According to r2SCAN+rVV10, a Hf atom (in C6H19AlHfN3O2; bonded to O and 3 N) of the adsorbed product of the step Al-O-H* + Hf(NMe2)4 → Al-O-Hf(NMe2)3* + HNMe2 (earlier: AlMe3 monomer binds at O-H and loses Me as CH4, then H2O replaces the grafted group's Me with OH, releasing CH4 (twice)) on hydroxylated α-cristobalite SiO₂(101) (single silanols, 4.9 OH/nm²) (coverage 0.61 per nm²) (remark: the product may have lower forms) has a bond length Hf-O of 1.91 Å, a shortest bond length Hf-N of 2.02 Å, a longest bond length Hf-N of 2.12 Å and a height above the adsorbate-free surface's top heavy atom of 2.7 Å.